DFT results

## rutile SnO2 [P42/mnm], Zn on Sn's site next to a vacancy of O, charge +1, spin 1/2, about Cs symmetry, nucleus: Sn with 6 O at 2.04 to 2.08 Å, 4.77 Å from the atom with the most spin, mean of 2 alike
r2SCAN on HSE06 geometries results
remark: the isotropic part lacks core polarization
isotropic ¹¹⁹Sn hyperfine coupling a: 26.9 MHz
axial ¹¹⁹Sn hyperfine coupling b (A∥ = a + 2b): -1.24 MHz

## a-SiOₓ with x = 1.5 and one extra Ni atom, midgap Fermi level
r2SCAN+rVV10 on r2SCAN geometries results
remark: not checked against measurements; the glass is a bond-switching model
most stable charge state: 0.00 e

## product complex of the gas-phase ligand exchange Sb(N(CH3)2)3 + Zn(C2H5)2 → Sb(N(CH3)2)2(C2H5) + Zn(N(CH3)2)(C2H5), singlet state
ωB97X-D3(BJ) results
Zn-N distance (bond that the reaction forms): 1.93 Å
Zn-N Mayer bond order (bond that the reaction forms): 0.62

## HfO2 [Pca21], Sc dopant on a Hf site complexed with a Ta dopant on a Hf site (Sc_Hf–Ta_Hf), charge +1, spin 1/2, about C1 symmetry, nucleus: Ta with 7 O at 1.89 to 2.21 Å, part of the defect, 3.48 Å from the atom with the most spin
DD-PBE0 on HSE06 geometries results
remark: transition-metal guests' couplings missed their lab check; the electron may be partly the host's own; the isotropic part lacks core polarization
axial ¹⁸¹Ta hyperfine coupling b (A∥ = a + 2b): 0.13 MHz

## amorphous In-Ga-Zn oxide (In:Ga:Zn = 1:1:2), In atom (neighbours O at 2.07, 2.12, 2.17, 2.20, 2.45 and 2.48 Å; nearest metal Ga at 3.09 Å; 4.79 Å from the defect) at an O vacancy holding one H (charge 0; as H on metal; the missing O was bonded to 2 In and 2 Zn; nearest metals In at 2.0 Å, Zn at 2.1 Å, In at 2.2 Å, Zn at 2.2 Å and Zn at 3.5 Å)
r²SCAN results
remark: not checked against measurements; a learned potential made the glass; this method's Ga and In couplings were 30 to 70% too small in two measured radicals; the isotropic part lacks core polarization; this form is never the stable one in HSE06
isotropic ¹¹⁵In hyperfine coupling: 75.2 MHz
principal ¹¹⁵In hyperfine value (smallest in size): 73.9 MHz
principal ¹¹⁵In hyperfine value (middle in size): 74.1 MHz
principal ¹¹⁵In hyperfine value (largest in size): 77.5 MHz

## Al3Sc [Pm-3m], randomly placed Mo atoms on Sc sites, 2.9 per 100 lattice sites, or 12% of the Sc sites
GGA-PBEsol results
root-mean-square displacement of the atoms from their lattice sites: 0.05 Å
largest principal strain against the perfect crystal at equal volume (in any cell, uncertain by up to 2 points): 0.1 %

## amorphous gallium zinc oxide with an atomic Ga:Zn ratio of 5:1, Ga atom (bonded to 5 O; 3.57 Å from the defect) at two interstitial H from a split H2 (charge 0; as one H on metal and a hydroxyl; the metals nearest to either H are Ga at 1.6 Å, Ga at 2.4 Å, Ga at 2.5 Å, Zn at 2.8 Å and Ga at 3.0 Å)
r²SCAN results
remark: such values missed their lab check; a learned potential made the glass; the sign means little, as η is near 1
quadrupole coupling C_Q of ⁷¹Ga: 13.9 MHz
field-gradient asymmetry η: 0.92

## amorphous form of Ga2O3, 16 O atoms (those within 4 Å of the defect) at an O vacancy holding one H (charge -1; as H on metal; the missing O was bonded to 3 Ga; nearest metals Ga at 1.7 Å, Ga at 1.9 Å, Ga at 2.1 Å, Ga at 3.1 Å and Ga at 3.3 Å)
r²SCAN results
remark: not checked against measurements; a learned potential made the glass; metals trap two of the electrons; includes a lasting rearrangement of the glass; without the cell's charged background, about 0.2 eV higher per unit of positive charge
mean initial-state O 1s binding-energy shift (relative to the same atoms without the defect): 0.03 eV